{"compound": "amorphous InGaZnO4 generated with a cooling rate of 270 K/ps", "system": "In atom (neighbours O at 2.02, 2.06, 2.09 and 2.10 Å; nearest metal In at 3.08 Å; 2.66 Å from the defect) at an O vacancy (charge +1; the missing O was bonded to 1 In and 2 Zn; nearest metals Zn at 1.9 Å, Zn at 2.0 Å, In at 2.7 Å, Ga at 3.6 Å and Zn at 3.6 Å)", "method": "LAK on r2SCAN geometries", "remark": "a learned potential made the glass; this form is never the stable one in HSE06", "s contribution to the local spin moment in the PAW sphere [electrons]": 0.001, "on-site p spin magnetisation within the PAW radius [electrons]": 0.000, "d contribution to the atomic spin moment inside the PAW sphere [electrons]": 0.001}